reactant complex of the gas-phase abstraction Ru(C2H5)Cp(CO)2 + Br → Ru(CH3CH)Cp(CO)2 + HBr, 2S+1 = 2 by ωB97M-V//ωB97X-D3(BJ) (remark: not checked against measurements) -> 298 K enthalpy referenced to the isolated reactants -63.3 kJ mol⁻¹
intermediate complex in the ligand exchange Ti(CH3)Br3 + Al(CH3)3 → Ti(CH3)2Br2 + Al(CH3)2Br in the gas phase, total spin 0, having both the existing and the new bonds by PBE0-D3(BJ)//ωB97X-D3(BJ) (remark: not checked against measurements) -> 298 K enthalpy referenced to the isolated reactants -32.4 kJ mol⁻¹
initial complex formed between Ti(CH3O)I3 and CH3OH in the gas phase before protolytic cleavage to Ti(CH3O)2I2 and HI, S = 0 by PBE0-D3(BJ)//ωB97X-D3(BJ) (remark: not checked against measurements) -> 298 K enthalpy referenced to the isolated reactants -55.4 kJ mol⁻¹
initial complex formed between W(NH2)3Br2 and NH3 in the gas phase before protolytic cleavage to W(NH2)4Br and HBr, 2S+1 = 2 by PW6B95-D3(BJ)//ωB97X-D3(BJ) (remark: not checked against measurements; strong spin-orbit coupling is left out) -> 298 K enthalpy referenced to the isolated reactants -60.3 kJ mol⁻¹
intermediate local minimum on the potential energy surface of the gas-phase protolysis Rh(CH2CHCH2)(CO)2 + PH3 → Rh(PH2)(CO)2 + CH3CHCH2, singlet, containing the reactant's Rh–C bond and the product's Rh–P bond but no other reacting bond by PW6B95-D3(BJ)//ωB97X-D3(BJ) (remark: not checked against measurements) -> 298 K enthalpy referenced to the isolated reactants 35.5 kJ mol⁻¹
the reactant complex of the gas-phase oxidative addition CoH(PF3)3 + SiH2Cl2 → CoH2(SiHCl2)(PF3)3, singlet by PBE0-D3(BJ)//ωB97X-D3(BJ) (remark: not checked against measurements) -> 298 K enthalpy referenced to the isolated reactants -60.0 kJ mol⁻¹
Ta(CH3O)5···O pre-reaction complex for gas-phase abstraction leading to Ta(CH3O)4(HCHO) + OH, multiplicity = 3 by ωB97M-V//ωB97X-D3(BJ) (remark: not checked against measurements) -> 298 K enthalpy referenced to the isolated reactants -61.5 kJ mol⁻¹
reactant complex of the gas-phase protolysis Ti(N(CH3)2)2Cl2 + CH3OH → Ti(N(CH3)2)(CH3O)Cl2 + HN(CH3)2, S = 0 by ωB97M-V//ωB97X-D3(BJ) (remark: not checked against measurements) -> 298 K enthalpy referenced to the isolated reactants -41.3 kJ mol⁻¹
reactant complex of the gas-phase reaction Ru(cyclo[CHCHCHCHN])(EtCp) + Si(OH)3(Si(OH)3) → Ru(cyclo[CHCHCHCHN])(Si(OH)3) + Si(OH)3(cyclo[C(CH2CH3)CHCHCHCH]), singlet; second reactant: a molecular model of an oxygen vacancy, which is an Si-Si bond; surface modeled: silica by PW6B95-D3(BJ)//ωB97X-D3(BJ) (remark: not checked against measurements) -> 298 K enthalpy referenced to the isolated reactants -52.0 kJ mol⁻¹
an intermediate of the gas-phase ligand exchange Cu(hfac)(cod) + AlH3 → CuH(cod) + AlH2(hfac), singlet, with both the old and the new bonds; cod: 1,5-cyclooctadiene, hfac: hexafluoroacetylacetonate by ωB97M-V//ωB97X-D3(BJ) (remark: not checked against measurements) -> 298 K enthalpy referenced to the isolated reactants -141.7 kJ mol⁻¹
initial complex formed between AlH(CH3)2 and PH3 in the gas phase before protolytic cleavage to Al(CH3)2(PH2) and H2, S = 0 by PW6B95-D3(BJ)//ωB97X-D3(BJ) (remark: not checked against measurements) -> 298 K enthalpy referenced to the isolated reactants -47.2 kJ mol⁻¹
the reactant complex of the gas-phase protolysis HfF4 + H2O2 → Hf(OOH)F3 + HF, singlet by PW6B95-D3(BJ)//ωB97X-D3(BJ) (remark: not checked against measurements) -> 298 K enthalpy referenced to the isolated reactants -67.4 kJ mol⁻¹
the reactant complex of the gas-phase abstraction Sc(Me-amd)Cp2 + OH → Sc(CH3NC(CH2)NCH3)Cp2 + H2O, doublet; Me-amd: N,N'-dimethylacetamidinate by PW6B95-D3(BJ)//ωB97X-D3(BJ) (remark: not checked against measurements) -> 298 K enthalpy referenced to the isolated reactants -35.2 kJ mol⁻¹
post-reaction complex of the ligand exchange WO2Cl2 + Ga(CH3)3 → WO2(CH3)Cl + Ga(CH3)2Cl in the gas phase, S = 0 by ωB97M-V//ωB97X-D3(BJ) (remark: not checked against measurements) -> 298 K enthalpy referenced to the isolated reactants -120.1 kJ mol⁻¹
reactant complex of the gas-phase reaction HfCp2Cl2 + Si(NH2)4 → Hf(NH2)Cp2Cl + SiCl(NH2)3, singlet; second reactant: a molecular model of an amino group; surface modeled: silicon nitride by PBE0-D3(BJ)//ωB97X-D3(BJ) (remark: not checked against measurements) -> 298 K enthalpy referenced to the isolated reactants -29.1 kJ mol⁻¹
reactant complex of the gas-phase abstraction MoO2(acac)2 + CH3 → MoO2(CH3C(O)CHC(CH2)O)(acac) + CH4, doublet; acac: acetylacetonate by PBE0-D3(BJ)//ωB97X-D3(BJ) (remark: not checked against measurements) -> 298 K enthalpy referenced to the isolated reactants -8.5 kJ mol⁻¹